Simulation summary

Compound, Theory, Length of the Ru-C bond to the dissociating ligand before dissociation [angstrom], Σ(Wiberg-Mayer bond orders) to the leaving ligand, Inverse compliance constant of the breaking bond [N/m], Bader fragment charge of the leaving ligand before dissociation [e], Electronic dissociation energy with fragments kept at their geometries in the reactant [kJ/mol]
gas-phase reaction RuCpI(CO)2 → RuCpI(CO) + CO, PBE0-D3(BJ), 1.871, 1.02, 312, -0.13, 234